Computed values

Q: What does r²SCAN give for melilite-type Ba$_{2}$CuGe$_{2}$O$_{7}$?
A: The largest on-site spin moment (sphere-integrated) is 0.68 Bohr magnetons, the avg. spin splitting (VBM − 1 eV to VBM) is 0.005 eV, the mean spin-splitting energy over the first 1 eV of the unoccupied bands is 0.00 eV and the total energy of the lowest non-AM ordering minus that of the lowest AM ordering is 0.0 meV per magnetic atom.

Task: estimate the r2SCAN+rVV10 result for AgSnP$_{2}$Se$_{6}$ [C2].
Answer: occupation n_4d per Ag atom 9.9, DOS-weighted average of E − E$_{F}$ over occupied Ag 4d states -3.67 eV, occupation n_5s per Sn atom 1.7, DOS-weighted average of E − E$_{F}$ over occupied Sn 5s states -6.50 eV, occupation n_5p per Sn atom 1.9 and occupation n_3p per P atom 3.0

Q: What does r²SCAN give for Y$_{2}$Ir$_{4}$CuP$_{3}$ [P$\bar{4}$m2]?
A: The worst-axis ρ$_{0λ}$ is 47.1 ×10⁻¹⁶ Ω m².

Task: estimate the r²SCAN result for CaLaCuS3 [Pnma].
Answer: G 35.2 GPa, E-modulus 90.4 GPa, Poisson's ratio ν 0.28, ρ 4.41 g/cc, B 69.6 GPa and universal anisotropy 0.41

Q: What does r2SCAN+rVV10 give for SrCaSn$_{2}$As$_{2}$ [P4mm]?
A: The V/N is 28.3 Å³/atom.

Q: What does r²SCAN give for TiNiRuRh [Pmmm]?
A: The occupation n_3d per Ti atom is 2.8, the DOS-weighted average of E − E$_{F}$ over occupied Ti 3d states is -2.46 eV, the occupation n_3d per Ni atom is 8.7, the DOS-weighted average of E − E$_{F}$ over occupied Ni 3d states is -2.02 eV, the occupation n_4d per Ru atom is 7.4 and the DOS-weighted average of E − E$_{F}$ over occupied Ru 4d states is -2.61 eV.

Q: What does r2SCAN+rVV10 give for Cs$_{3}$LiNp$_{3}$Se$_{8}$ [R$\bar{3}$m]?
A: The occupation n_5p per Cs atom is 6.0, the centroid of the occupied Cs 5p PDOS (E$_{VBM}$ = 0) is -8.50 eV, the occupation n_6d per Np atom is 2.3, the occupation n_5f per Np atom is 3.9, the centroid of the occupied Np 5f PDOS (E$_{VBM}$ = 0) is -0.79 eV and the occupation n_4p per Se atom is 4.6.

Q: What does r2SCAN+rVV10 give for K$_{4}$CdAs$_{2}$ [R$\bar{3}$m]?
A: The Cd–As nearest-neighbor distance is 2.48 Å and the K–As nearest-neighbor distance is 3.28 Å.